| Crystal | Symmetry | Case | Functional | Remark | Result |
|---|---|---|---|---|---|
| rhombohedral OPZr₃ | R3 | R3-ordered, unlike-pair fraction 62% | PBEsol | - | cell volume per atom 17.0 Å^3/atom |
| MnFe3PtNi3 | Imm2 | +1% biaxial strain in the (001) plane, other dimensions held | r2SCAN | - | calculated band gap Eg 0.00 eV |
| tetragonal AlCCo₂Ru | P4/mmm | - | MACE-MPA-0 (machine-learned potential) | - | frequency of the lowest Γ-point optical mode (negative values denote imaginary frequencies) 59.94 cm-1 |
| trigonal Al₄NP₂Sb | P3m1 | - | PET-OMat-S (machine-learned potential) | - | frequency of the lowest Γ-point optical mode (negative values denote imaginary frequencies) 48.45 cm-1 |
| orthorhombic Mo₃Nb₂Ti | Cmmm | - | PBEsol | - | electronic density of states near the Fermi level (within about 0.2 eV) 1.014 states/eV per atom |
| tetragonal CSe₂ | P4₂/mnm | - | v2-sregTM | doubtful | hole effective mass mh* harmonically averaged over directions 0.961 m₀ |
| tetragonal Cd₃Dy | I4/mmm | - | PBEsol | - | cell volume per atom 22.1 Å^3/atom |
| rhombohedral Al₂Co₃ | R3̄m | - | PBEsol | - | electronic density of states near the Fermi level (within about 0.2 eV) 1.101 states/eV per atom; near-EF spin polarization -67.75 %; largest on-site spin moment 0.891 μ_B |